Calculated properties

DFT (r2SCAN) predicts that Re2NbTi (Fm-3m, cubic) has a ΔEf of -0.44 eV per atom.
r²SCAN+D4 predicts that Lu2SiI2 (R-3m, rhombohedral) has a ΔEf of -1.24 eV per atom.
hybrid DFT (HSE06) gives Cu3YSe3 (R-3, rhombohedral) a ΔEf of -0.96 eV per atom.
DFT (r2SCAN) predicts that CdCu2SiSe2S2 (C2, monoclinic) has a ΔEf of -0.56 eV per atom.